Calculated properties

Q: What does r²SCAN+rVV10 give for Hf$_{2}$CSn MAX phase?
A: The density of states within about 0.4 eV of the Fermi level is 0.324 states/eV per atom.

Task: estimate the PET-OMat-S (machine-learned potential) result for Sb$_{4}$Se$_{3}$Te$_{3}$ (C2/m, No. 12).
Answer: shear modulus (Hill average) 13.75 GPa and Young's modulus (Hill average) 32.70 GPa

Task: estimate the HSE06@PBE result for SnBeP$_{2}$ (110) (I$\bar{4}$2d, No. 122) (7.6 Å slab).
Answer: computed smallest direct gap 1.670 eV

Q: What does DFT (PBEsol) give for Mg$_{3}$CaH$_{8}$ (Immm, No. 71)?
A: The density is 1.492 g/cm³, the mean distance to the nearest neighbour is 1.957 Å, the lattice constant a is 6.354 Å, the lattice constant b is 6.357 Å, the lattice constant c is 6.671 Å and the mean distance from Mg to its 6 nearest neighbours is 1.970 Å.

Task: estimate the MACE-MPA-0 (machine-learned potential) result for the (010) surface of SiO2 (Pna21) (7.1 Å film).
Answer: surface energy 1.9 J/m2
In the lab, SiO2 (amorphous) shows a mean surface energy of 0.26 J/m² (296 K, total surface energy (enthalpy), heat of solution).

Task: estimate the DFT-LDA result for ZrHf (P$\bar{6}$m2, No. 187) (at a (0001) biaxial strain of -3%).
Answer: density of states within about 0.4 eV of the Fermi level 1.143 states/eV per atom

Q: What does DFT (PBE) give for the (11-20) surface of InBP2 (R3m) (7.4 Å film)?
A: The surface energy is 0.1 J/m2.

Task: estimate the DFT-LDA result for GeSiCSn (11$\bar{2}$0) (P3m1, No. 156) (7.4 Å slab).
Answer: ionization potential 4.8 eV